First-principles data

[SevenNet-0 (machine-learned potential)] orthorhombic InMgRh₂ in Cmcm (remark: doubtful: the cell and its end members may not have kept one structure): Rh₃In–Mg₃In mixing energy (P63/mmc endmembers as reference) = -407.7 meV/atom